Task: estimate the r2SCAN+rVV10 result for a wurtzite-phase Al0.67Sc0.33N(0001) layer between two molybdenum (110) contacts held at the same potential (8 cation planes thick, ordered alloy with zigzag chains of the rarer cation, bcc Mo strained to fit the film, single domain, with Y in place of all the outermost cations at its top interface, polarized toward the top interface, planes counted from the interface that the polarization points away from) (remark: not checked against measurements; an interface reacted).
Answer: PDOS of cation plane 7 at the Fermi level 0.012 per eV per cation and PDOS of cation plane 8 at the Fermi level 0.23 per eV per cation

Task: estimate the RPBE//r2SCAN+rVV10 result for the reaction GaCl3(g) → GaCl2* + Cl* (dissociative adsorption; GaCl2 goes to the N atom and Cl to the Al atom) at two top atoms that face each other across a trough (bare Al and bare N) on clean AlN(10-10) surface (1.23 nm² surface cell) (remark: r2SCAN+rVV10 missed its lab check on barriers; other bonds change too).
Answer: barrier height referenced to the adsorbed state 0.11 eV, saddle-point energy relative to the separated reactants -2.33 eV and activation energy of the reverse reaction 0.03 eV

Task: estimate the r2SCAN on HSE06 geometries result for Al on Zr's site next to Ti on Hf's site in HfZrO4 (Pc) (polar orthorhombic phase, Hf and Zr in alternate (001) planes, charge 0, spin 1/2, about C1 symmetry) (remark: a lower, rearranged state exists).
Answer: total aluminum spin population -0.01 electrons, total hafnium spin population -0.01 electrons, total oxygen spin population 1.03 electrons, total titanium spin population 0.00 electrons and total zirconium spin population -0.01 electrons

Task: estimate the r2SCAN+rVV10 result for the etch step *GaF + HF(g) → *GaF-F + H (on 1 O), where F is shared with Ga (HF splitting its H-F bond; once the site has reacted with 1 HF) on bare (010) surface of β-Ga2O3 (1.37 nm² surface cell) (remark: the molecule first splits at other atoms; the saddle covers only a later part of the step; the surface is metastable, as it has a lower form).
Answer: change in the slab's outward dipole per simulation cell on going from the unreacted surface to the saddle point 0.05 e Å

Task: estimate the r2SCAN+rVV10 result for polar orthorhombic (Pca21) ZrO2 with Ca on 6.25% of the cation sites and Mo on 6.25% of the cation sites (stress-free, one quasi-random Zr28Ca2Mo2O64 cell, uniform polarization reversal with the polar and spacer layers swapping roles) (remark: this method missed its lab check; real films switch at far lower fields).
Answer: intrinsic coercive field from the maximum slope of the switching path, forward 7.5 MV/cm and backward intrinsic coercive field (maximum-slope estimate from the switching path) 7.3 MV/cm

Task: estimate the PBEsol on HSE06 geometries result for the O_{i}–Ti_{Zr} center in monoclinic zirconium oxide (charge +1, spin 1/2, about C1 symmetry, nucleus: Zr with 8 O at 2.05 to 2.78 Å, 2.78 Å from the atom with the most spin) (remark: the isotropic part is numerically unsure by about 3 MHz; the isotropic part lacks core polarization).
Answer: ⁹¹Zr Fermi contact term A_iso -3.67 MHz

Q: What does r²SCAN give for Cu substituting for Si at the coincidence interface of tetragonal MoSi2(110) with Si-terminated 3C-SiC(111) (substituting on the most open Si site, one solute atom per 0.71 nm², matched at 4:9 surface cells, rotated by 0.1°, SiC strained by -2% and -2.3%) (remark: not checked against measurements; an idealized interface, with no sites tried inside the SiC)?
A: The segregation energy relative to a substitutional site in bulk MoSi2 (negative = favorable segregation) is 0.20 eV.

Task: estimate the transition-state theory on r2SCAN+rVV10 result for a Nb monomer at a close-packed step on Mo(110) (remark: this method missed its lab check on barriers; the slab's magnetism may be an artefact; the prefactor is assumed, and may be tenfold off).
Answer: push-out rate per path for descending the step at 25 °C 1.4 s⁻¹, push-out rate per path for descending the step at 100 °C 370 s⁻¹, push-out rate per path for descending the step at 250 °C 220000 s⁻¹ and push-out rate per path for descending the step at 400 °C 7.6e+06 s⁻¹

Task: estimate the HSE06 on r2SCAN geometries result for a Zn atom (neighbours O at 1.93, 1.98 and 2.00 Å; H at 1.62 Å; nearest metal Zn at 2.72 Å; 1.62 Å from the defect) at an O vacancy holding one H (charge -1; as H on metal; the missing O was bonded to 1 Ga and 3 Zn; nearest metals Zn at 1.9 Å, Zn at 2.0 Å, Ga at 2.1 Å, Zn at 2.7 Å and Ga at 2.8 Å) in amorphous phase of In-Ga-Zn-O with 1:3:6 cation stoichiometry (remark: such values missed their lab check; a learned potential made the glass; metals trap two of the electrons, and in HSE06 such forms are almost never as stable as charge +1; the sign means little, as η is near 1).
Answer: C_Q (e²qQ/h) of ⁶⁷Zn -17.7 MHz and electric field gradient asymmetry parameter 0.89

Task: estimate the r²SCAN result for an H atom (neighbours Zn at 1.55 Å (which has 3 O); nearest O at 2.56 and 2.77 Å) at interstitial H (charge -1; as H on metal; nearest metals Zn at 1.6 Å, Ga at 2.9 Å, Zn at 3.0 Å, Zn at 3.2 Å and Ga at 3.4 Å) in amorphous Ga-Zn oxide (Ga:Zn = 1:2) (remark: such values missed their lab check, which had only other elements; a learned potential made the glass; usually not the lowest form at this charge).
Answer: ²H QCC (C_Q) 0.071 MHz and electric field gradient asymmetry parameter 0.01

Task: estimate the HSE06 result for Ga_As near the pseudomorphic In0.5Ga0.5As/InP(001) heterointerface (1.0 Å deep in In0.5Ga0.5As from interface 1, site coordinated by 1 Ga and 3 In) (remark: one site in one model; this method missed its lab check).
Answer: isotropic hyperfine coupling constant A_iso of the 69Ga nucleus with the most spin density, charge state +1 -42.7 MHz

Task: estimate the r2SCAN+rVV10 result for a surface Al atom (bonded to 5 O, and to Br of the adsorbate; 1.6 Å below the adsorbate-free surface's top heavy atom) beside reacted HBr (split into Br (on Al) and H (on O)) on hydroxylated α-Al2O3(1-102), with 4.1 terminal OH and 4.1 bridging OH per nm² (coverage 0.82 per nm²) (remark: other products may be lower).
Answer: d_min(Al–O) 1.86 Å, maximum bond distance r_max(Al–O) 2.04 Å and aluminum–bromine bond distance to the adsorbate 2.44 Å

Q: What does harmonic transition-state theory on rev-vdW-DF2 give for the SiCH3* + H* → CH4* + Si* step on the Si-terminated (110) facet of Mo5Si3 (remark: this method missed its lab check on barriers; a lower path, on which other bonds change too, may exist)?
A: The common logarithm of the rate constant of the forward reaction in s⁻¹ per site, at 200 °C and unit coverages is -14.2, the common logarithm of the rate constant of the forward reaction in s⁻¹ per site, at 300 °C and unit coverages is -9.4, the common logarithm of the rate constant of the forward reaction in s⁻¹ per site, at 400 °C and unit coverages is -6.0 and the log10 of the reverse rate constant in s⁻¹ at 300 °C, per site at unit coverages is -4.1.

Task: estimate the DLPNO-CCSD(T)/CBS//B3LYP-D4 plus ωB97M-V/SMD solvation result for aqueous Si–Si hydrolysis of the silicon model cluster Si(OH)3–SiH2SiH3 (3 additional explicit water molecules, pure water, associative pathway, not the lowest one found) (remark: this method missed its lab check).
Answer: maximum Gibbs energy rise from the reactants or any minimum to a later transition state at 25 °C 111.2 kJ/mol

Q: What does r2SCAN+rVV10 give for O adsorbed at 18.8 per nm² on Ge(100)-(2×1) with one H terminating each dimer atom (1.28 nm² surface cell) (remark: a rebuilt layer, which a real surface needn't reach)?
A: The mean net atomic charge (Bader) of added O with 2 Ge neighbours is -1.29 e and the mean O-Ge bond distance for added O coordinated to 2 Ge is 1.757 Å.

Q: What does DD-RSH-CAM give for O_{i} in ordered Mg0.25Zn0.75Se (#215) (ordered phase of the alloy) (remark: a lower state may be missing; this method missed its lab check)?
A: The (+1/0) level relative to the valence band maximum is 0.47 eV, the (+1/0) level's depth below the conduction band minimum is 2.91 eV, the (0/-2) level relative to the valence band maximum is 2.19 eV and the (0/-2) level's depth below the conduction band minimum is 1.18 eV.